DFT results

When a neutral N vacancy (5-fold site) in LaTaN2O [Pmc21] (40-atom cell) is calculated with optB86b-vdW, the computed widest gap near the Fermi level is 0.741 eV and the computed gap between filled and empty levels is 0.000 eV. Experimentally, undoped LaTaN2O (phase not stated) has an optical gap of 2.0 eV (powder, diffuse reflectance onset).
We ran PET-OMAD-S (machine-learned potential) on Pd4Ag5 [I4/mmm] and found that its formation energy is -0.02 eV per atom.
We ran PBEsol+SOC on Mo substituting for Si in MgCu2SiS4 [Pmn21] (1 in 4) and found that its net spin moment of the cell is 1.998 μB, its largest spin moment on one atom is 1.361 μB and its largest orbital moment on one atom, in size is 0.061 μB.
When Cr [Im-3m] is calculated with HSE, the density of states within about 0.4 eV of the Fermi level is 0.433 states/eV per atom.